Computed values

formula  case  functional  remark  quadrupole coupling constant C_Q of ¹¹⁵In [MHz]
low-density amorphous InGaZnO4 (5.53 g/cm³)  In atom (bonded to 6 O; 3.94 Å from the defect) at an O vacancy (charge 0; the missing O was bonded to 4 In; nearest metals In at 2.0 Å, In at 2.1 Å, In at 2.5 Å, In at 2.5 Å and Ga at 3.5 Å)  HSE06 on r2SCAN geometries  such values missed their lab check, which had only other elements; a learned potential made the glass  158